Q: What does HSE06 (partly with r2SCAN force constants) + T-matrix give for P on Ga's site in zinc-blende GaAs [F-43m] (charge +2) (remark: not checked against measurements; the defect's scattering is probably a little low; a charged defect's resonance can depend on the cell's size)?
A: The lowest-lying phonon scattering resonance frequency, phase-shift derived, sharp or broad is 3.6 THz.

Task: estimate the PBEsol (partly with r2SCAN force constants) + T-matrix result for an Al interstitial (Al(i)) in cubic boron monoarsenide [F-43m] (charge state +1) (remark: not checked against measurements; rough, as its electronic state depends on the k-points; the force constants are rough).
Answer: lowest-lying phonon scattering resonance frequency, phase-shift derived, sharp or broad 6.1 THz